{"compound": "MoIr3", "space_group": "No. 221", "method": "TPSS", "density of electronic states g(E) within roughly 0.2 eV on either side of the Fermi level [states/eV per atom]": 0.787, "average Fermi velocity [10⁵ m/s]": 4.703}
{"compound": "CaYCu2Ga4", "space_group": "Amm2", "method": "AM05", "density of electronic states g(E) within roughly 0.2 eV on either side of the Fermi level [states/eV per atom]": 0.306}
{"compound": "HfRhNiCu", "space_group": "Pmmm", "system": "+1.6% biaxial strain in the (001) plane", "method": "PBEsol", "density of electronic states g(E) within roughly 0.2 eV on either side of the Fermi level [states/eV per atom]": 0.268, "average Fermi velocity [10⁵ m/s]": 3.107, "average of the two in-plane principal stresses (tension taken as positive) [GPa]": 4.366}
{"compound": "TaMoRu3Rh3", "space_group": "No. 187", "method": "r2SCAN", "density of electronic states g(E) within roughly 0.2 eV on either side of the Fermi level [states/eV per atom]": 0.764}
{"compound": "Ba2CdCu", "space_group": "No. 160", "system": "in the unit cell of Ba2AgCu", "method": "TPSS", "density of electronic states g(E) within roughly 0.2 eV on either side of the Fermi level [states/eV per atom]": 0.863, "average Fermi velocity [10⁵ m/s]": 3.857}
{"compound": "YScAu2Ge2", "space_group": "P3m1", "method": "PBEsol", "remark": "doubtful: the average over energy may be far from the value at the Fermi level itself, and can even change the other way", "density of electronic states g(E) within roughly 0.2 eV on either side of the Fermi level [states/eV per atom]": 0.290}
{"compound": "Mo2Si", "space_group": "No. 189", "method": "optB88-vdW", "density of electronic states g(E) within roughly 0.2 eV on either side of the Fermi level [states/eV per atom]": 0.625}
{"compound": "CrNi3Zn2", "space_group": "P4/mmm", "method": "r²SCAN+rVV10", "density of electronic states g(E) within roughly 0.2 eV on either side of the Fermi level [states/eV per atom]": 0.650}
{"compound": "MgLaZn2Ga", "space_group": "No. 119", "method": "PBEsol", "density of electronic states g(E) within roughly 0.2 eV on either side of the Fermi level [states/eV per atom]": 0.579, "polycrystalline shear modulus in the Voigt-Reuss-Hill approximation [GPa]": 40.44, "VRH Young's modulus [GPa]": 101.0, "C11 [GPa]": 118.3, "C12 [GPa]": 32.29, "C13 [GPa]": 50.61}
{"compound": "HfTiVN3", "space_group": "No. 156", "system": "biaxial ε∥ = -1.6%, (0001) plane", "method": "r2SCAN", "density of electronic states g(E) within roughly 0.2 eV on either side of the Fermi level [states/eV per atom]": 0.473, "E_strain [meV/atom]": 7.438, "average of the two in-plane principal stresses (tension taken as positive) [GPa]": -7.830}
{"compound": "ZrPdTe4", "space_group": "P-3m1", "method": "OFR2", "density of electronic states g(E) within roughly 0.2 eV on either side of the Fermi level [states/eV per atom]": 0.300}
{"compound": "GeSi", "space_group": "No. 45", "method": "PBEsol", "density of electronic states g(E) within roughly 0.2 eV on either side of the Fermi level [states/eV per atom]": 0.182}
{"compound": "CaAgAl4", "space_group": "No. 216", "method": "AM05", "remark": "doubtful", "density of electronic states g(E) within roughly 0.2 eV on either side of the Fermi level [states/eV per atom]": 0.680}
{"compound": "La2PdCu", "space_group": "P4/mmm", "method": "r²SCAN+SOC", "density of electronic states g(E) within roughly 0.2 eV on either side of the Fermi level [states/eV per atom]": 0.854, "average Fermi velocity [10⁵ m/s]": 4.401}
{"compound": "Pt2Au", "space_group": "No. 139", "method": "AM05", "density of electronic states g(E) within roughly 0.2 eV on either side of the Fermi level [states/eV per atom]": 1.250, "average Fermi velocity [10⁵ m/s]": 3.667}
{"compound": "B2 CaPd", "method": "r2SCAN", "density of electronic states g(E) within roughly 0.2 eV on either side of the Fermi level [states/eV per atom]": 0.370}
{"compound": "FePb2", "space_group": "No. 140", "method": "HISS", "density of electronic states g(E) within roughly 0.2 eV on either side of the Fermi level [states/eV per atom]": 0.396, "spin polarization around the Fermi energy [%]": -6.54, "highest spin moment of any atom [Bohr magnetons]": 3.159}
{"compound": "CaAu3B", "space_group": "No. 187", "method": "WC+SOC", "density of electronic states g(E) within roughly 0.2 eV on either side of the Fermi level [states/eV per atom]": 0.369}
{"compound": "Ti4RhAu3", "space_group": "No. 139", "method": "HSE12", "density of electronic states g(E) within roughly 0.2 eV on either side of the Fermi level [states/eV per atom]": 0.787}
{"compound": "Ba2ScO3", "space_group": "No. 71", "method": "r²SCAN-L", "density of electronic states g(E) within roughly 0.2 eV on either side of the Fermi level [states/eV per atom]": 0.127}
{"compound": "ScRhSi", "space_group": "P-62m", "method": "LDA", "density of electronic states g(E) within roughly 0.2 eV on either side of the Fermi level [states/eV per atom]": 0.382}
{"compound": "MgYZn2Hg", "space_group": "No. 119", "method": "r²SCAN-L", "density of electronic states g(E) within roughly 0.2 eV on either side of the Fermi level [states/eV per atom]": 0.567}
{"compound": "ScZrW4", "space_group": "No. 216", "system": "biaxial ε∥ = -2.25%, (111) plane", "method": "HSE06", "density of electronic states g(E) within roughly 0.2 eV on either side of the Fermi level [states/eV per atom]": 0.550, "E_strain [meV/atom]": 22.40, "average of the two in-plane principal stresses (tension taken as positive) [GPa]": -9.098}
{"compound": "Bi2N", "space_group": "No. 141", "method": "HSE06", "density of electronic states g(E) within roughly 0.2 eV on either side of the Fermi level [states/eV per atom]": 0.311}
{"compound": "CrGe", "space_group": "P213", "system": "+1% biaxial strain in the (001) plane", "method": "r2SCAN", "density of electronic states g(E) within roughly 0.2 eV on either side of the Fermi level [states/eV per atom]": 0.508, "spin polarization around the Fermi energy [%]": -49.85, "highest spin moment of any atom [Bohr magnetons]": 2.073, "E_strain [meV/atom]": 2.378, "average of the two in-plane principal stresses (tension taken as positive) [GPa]": 2.818}
{"compound": "CaLa2Mg", "space_group": "No. 99", "method": "HISS", "density of electronic states g(E) within roughly 0.2 eV on either side of the Fermi level [states/eV per atom]": 1.013, "average Fermi velocity [10⁵ m/s]": 2.908}
{"compound": "TiNiSi4", "space_group": "No. 166", "system": "uniaxially strained by +1.5% along [11-20], zero transverse strain", "method": "HSE06", "density of electronic states g(E) within roughly 0.2 eV on either side of the Fermi level [states/eV per atom]": 0.268, "E_strain [meV/atom]": 2.302, "uniaxial stress (tension positive) [GPa]": 3.387}
{"compound": "Sr2ZnGe3", "space_group": "No. 8", "method": "PBEsol", "density of electronic states g(E) within roughly 0.2 eV on either side of the Fermi level [states/eV per atom]": 0.209, "polycrystalline shear modulus in the Voigt-Reuss-Hill approximation [GPa]": 28.17, "VRH Young's modulus [GPa]": 70.36, "Drude plasma energy ħω_p averaged over directions [eV]": 1.737, "product of resistivity and electron mean free path, averaged over directions [10⁻¹⁶ Ω m²]": 78.36, "ν (Hill average)": 0.249}
{"compound": "Ni3Sn", "space_group": "No. 139", "method": "SOGGA", "density of electronic states g(E) within roughly 0.2 eV on either side of the Fermi level [states/eV per atom]": 0.633, "average Fermi velocity [10⁵ m/s]": 3.989, "Drude plasma energy ħω_p averaged over directions [eV]": 5.109, "ωp (basal plane) [eV]": 4.357, "bare c-axis plasma frequency ωp,c [eV]": 6.351, "product of resistivity and electron mean free path, averaged over directions [10⁻¹⁶ Ω m²]": 9.211}
{"compound": "AgNiSb2", "space_group": "No. 164", "method": "HISS", "density of electronic states g(E) within roughly 0.2 eV on either side of the Fermi level [states/eV per atom]": 0.253, "average Fermi velocity [10⁵ m/s]": 9.707}
{"compound": "HfVB2", "space_group": "No. 38", "method": "HSE06", "density of electronic states g(E) within roughly 0.2 eV on either side of the Fermi level [states/eV per atom]": 0.336, "average Fermi velocity [10⁵ m/s]": 4.960}
{"compound": "CeCoGe3", "space_group": "No. 107", "system": "+1% uniaxial deformation along [100]", "method": "r²SCAN-L", "density of electronic states g(E) within roughly 0.2 eV on either side of the Fermi level [states/eV per atom]": 1.280}